In experiments on Si (Fd-3m), the defect level above the valence band is 0.41 eV (for Co, donor, substitutional, activation energy), the defect level above the valence band is 0.4 eV (for Co, donor, thermal and optical), the defect level above the valence band is 0.39 eV (for Co, acceptor) and the defect level below the conduction band is 0.53 eV (for Co, acceptor, Hall). r2SCAN with HSE06 band edges gives Co on Si's site in diamond cubic Si (Fd-3m) (remark: less sure for a partly filled d or f shell; this method missed its lab check) a transition level above valence band (+1/0) of 0.33 eV, a transition level below conduction band (+1/0) of 0.81 eV, a transition level above valence band (0/-1) of 0.96 eV and a transition level below conduction band (0/-1) of 0.19 eV. Experiment gives GaN (P63mc) a defect level above the valence band of 1.8 eV (for Mn, acceptor ionization energy). r2SCAN meta-GGA predicts that a Mn dopant on a Ga site in GaN (gallium(III) nitride) (lowest-energy configuration for each charge state) (remark: not checked against measurements) has a transition level above valence band (0/-1) of 1.44 eV, a pressure coefficient of the transition level's height above the valence band (0/-1) of 17 meV/GPa and a pressure coefficient of the transition level's depth below the conduction band (0/-1) of 19 meV/GPa. r2SCAN with HSE06 band edges gives a Mo dopant on a Cu site in cuprite copper(I) oxide (remark: spin-orbit coupling matters here, and is left out; less sure for a partly filled d or f shell) a transition level above valence band (+1/0) of 1.03 eV, a transition level below conduction band (+1/0) of 1.00 eV, a transition level above valence band (0/-1) of 1.74 eV and a transition level below conduction band (0/-1) of 0.30 eV. PBEsol on r2SCAN geometries gives an added ruthenium atom in sp²-hybridized amorphous BN (most stable site in each amorphous cell, cell-averaged) (remark: not checked against measurements; the glass is a bond-switching model; inside a band) a transition level above valence band (+2/+1) of -0.18 eV. r2SCAN+rVV10 with HSE06 band edges + a hydrogenic model with r2SCAN's band mass predicts that an interstitial Li atom in α-germanium monotelluride (R3m) (remark: a lower state may be missing; spin-orbit coupling matters here, and is left out; this method missed its lab check) has a transition level above valence band (+1/0) of 0.72 eV and a transition level below conduction band (+1/0) of 0.00 eV. DD-RSH-CAM predicts that Ga on Mo's site in 2H-MoS2 (P63/mmc) (remark: a lower state may be missing; this method missed its lab check) has a transition level above valence band (-1/-2) of 0.91 eV and a transition level below conduction band (-1/-2) of 0.55 eV. HISS predicts that a Rh dopant on a Si site in 4H-silicon carbide (Si_h site, net magnetic moment 2 μB when the charge is -1 and 3 μB when it is -2) (remark: this method missed its lab check) has a transition level above valence band (-1/-2) of 2.87 eV and a transition level below conduction band (-1/-2) of 0.81 eV. r2SCAN meta-GGA predicts that a missing O atom paired with a B dopant on a Mg site in MgO (magnesia) (lowest-energy configuration for each charge state) (remark: not checked against measurements) has a transition level above valence band (+2/+1) of 2.98 eV, a pressure coefficient of the transition level's height above the valence band (+2/+1) of -16 meV/GPa and a pressure coefficient of the transition level's depth below the conduction band (+2/+1) of 77 meV/GPa. G0W0@r2SCAN + r2SCAN relaxation energies gives Na on Y's site in rhombohedral YOF (R-3m) (remark: a charge may not be stable; the host's gap may be too narrow; the carriers probably lie mostly on the host's atoms; not converged with the cell's size; not checked against measurements) a transition level above valence band (0/-1) of 2.39 eV and a transition level above valence band (-1/-2) of 1.74 eV. r2SCAN+rVV10 predicts that F adsorbed on free-standing single-layer 2H-MoTe2 (remark: such values missed their lab check) has a transition level above valence band (+1/0) of 0.28 eV, a transition level below conduction band (+1/0) of 0.89 eV, a transition level relative to the vacuum level (+1/0) of -4.79 eV, a transition level above valence band (0/-1) of 0.48 eV, a transition level below conduction band (0/-1) of 0.70 eV and a transition level relative to the vacuum level (0/-1) of -4.60 eV. DD-r2SCAN gives B on Si's site next to Si on N's site in β-Si3N4 (P63/m) (in its lowest form at each charge) (remark: not checked against measurements) a transition level above valence band (+2/+1) of 2.03 eV, a pressure coefficient of the transition level's height above the valence band (+2/+1) of 11 meV/GPa and a pressure coefficient of the transition level's depth below the conduction band (+2/+1) of 3 meV/GPa. HSEsol gives a Ga dopant on an Al site in alpha-aluminum oxide (R-3c) (lowest-energy configuration for each charge state) (remark: not checked against measurements) a transition level above valence band (+1/0) of 0.11 eV, a pressure coefficient of the transition level's height above the valence band (+1/0) of -10 meV/GPa and a pressure coefficient of the transition level's depth below the conduction band (+1/0) of 59 meV/GPa. DD-r2SCAN predicts that Au on Hf's site in monoclinic HfO2 (P21/c) (in its lowest form at each charge) (remark: not checked against measurements) has a transition level above valence band (+2/+1) of 0.73 eV, a pressure coefficient of the transition level's height above the valence band (+2/+1) of 4 meV/GPa and a pressure coefficient of the transition level's depth below the conduction band (+2/+1) of 3 meV/GPa. r2SCAN with HSE06 band edges gives an interstitial As atom in GeSi3 (P-4m2) (alloy with an ordered atomic arrangement) (remark: a lower state may be missing; a charge may not be stable; this method missed its lab check) a transition level above valence band (+1/0) of 0.45 eV, a transition level below conduction band (+1/0) of 0.48 eV, a transition level above valence band (0/-1) of 0.60 eV and a transition level below conduction band (0/-1) of 0.32 eV. DD-RSH-CAM predicts that an interstitial Ti atom in YAG (yttrium aluminum garnet) (Ia-3d) (remark: a lower state may be missing; less sure for a partly filled d or f shell; the host's gap may be too wide; this method missed its lab check) has a transition level above valence band (+4/+3) of 3.56 eV, a transition level below conduction band (+4/+3) of 4.53 eV, a transition level above valence band (+3/+2) of 5.32 eV, a transition level below conduction band (+3/+2) of 2.77 eV, a transition level above valence band (+2/0) of 7.10 eV and a transition level below conduction band (+2/0) of 0.99 eV. r2SCAN with HSE06 band edges gives an interstitial Cu atom in anatase (titania) (remark: a lower state may be missing; less sure for a partly filled d or f shell; the host's gap is unsure) a transition level above valence band (+3/+2) of 1.50 eV, a transition level below conduction band (+3/+2) of 2.13 eV, a transition level above valence band (+2/+1) of 2.73 eV and a transition level below conduction band (+2/+1) of 0.90 eV.